Compound & Space group & Method & Convex hull distance ΔE$_{hull}$ [meV atom⁻¹] & Cohesive energy per atom [eV/atom] & Calculated density [g cm⁻³] & Heat of formation with spin-orbit effects included [eV/atom] \\
\hline
Cs3Pt2O4 & Cmcm & r2SCAN & 0.0 & 3.94 & 7.15 & -1.193 \\